Simulation summary

At the r2SCAN+D3(BJ) level, Hf3Se4Te2 [P-3m1] shows a lattice constant a of 3.821 Å, a unit-cell parameter c of 19.25 Å, a crystal density of 7.546 g/cm^3 and a ⟨d_NN⟩ of 2.714 Å.